First-principles data

Formula; Space group; Theory; Result
full-Heusler Ni2TiIn; -; DFT (PBEsol); "density 8.46 g/cm³; energy above competing phases 24 meV/atom; states at Fermi level 0.91 per eV per atom"
orthorhombic SrZrO3(010) deposited on cubic Ge(100); -; r²SCAN+rVV10 with HSE06 band edges; "valence offset (film less substrate) -3.36 eV; conduction offset (film less substrate) 1.27 eV"
Ca3ZnZr2Ti2O12; P4_2, No. 77; r2SCAN meta-GGA; volume 11.7 Å³/atom
film of cubic SnF3(110) on tetragonal CuGaSe2(101); -; r²SCAN+rVV10; "work of separation 0.424 J/m²; shortest distance across 1.94 Å; interface dipole 0.447 eV"
P-3m1 SnS2(0001) on Cmce P(010); -; r²SCAN+rVV10; "work of separation 0.296 J/m²; shortest distance across 3.45 Å; interface dipole 0.826 eV"
K-terminated cubic perovskite-structured KMgF3(001) with a Hf(0001) overlayer; -; r²SCAN+rVV10; spacing 2.66 Å
film of hexagonal PbI2(0001) [4H polytype] on orthorhombic Ag3PSe4(010); -; r²SCAN+rVV10; "work of separation 0.208 J/m²; shortest distance across 3.72 Å; interface dipole -0.125 eV"
orthorhombic Sb2Se3(100) deposited on cubic BeSe(100); -; r²SCAN+rVV10 with HSE06 band edges; "valence offset (film less substrate) -0.224 eV; conduction offset (film less substrate) -2.22 eV"